{"formula": "Ni(111) contact to ML SnSe", "xc": "r2SCAN+rVV10 with HSE06 band edges", "remark": "the sheet didn't stay whole; this method failed a lab check: a barrier's change between two contacts, against spectra", "Schottky barrier to the conduction band [eV]": 0.528, "Schottky barrier to the valence band [eV]": 1.02}
{"formula": "film of Os on SiGe(001)", "xc": "r2SCAN with HSE06 band edges", "Schottky barrier to the conduction band [eV]": 0.634, "Schottky barrier to the valence band [eV]": 0.400}
{"formula": "zinc-blende BN(110) with a cubic TaN(100) overlayer", "xc": "r2SCAN+rVV10 with HSE06 band edges", "remark": "this method failed a lab check: a barrier's change between two metals on one substrate", "Schottky barrier to the conduction band [eV]": 3.42, "Schottky barrier to the valence band [eV]": 2.38}
{"formula": "Fm-3m LaSb(100) on Fm-3m BaS(100)", "xc": "r2SCAN+rVV10 with HSE06 band edges", "remark": "this method failed a lab check: a barrier's change between two metals on one substrate", "Schottky barrier to the conduction band [eV]": 0.423, "Schottky barrier to the valence band [eV]": 2.64}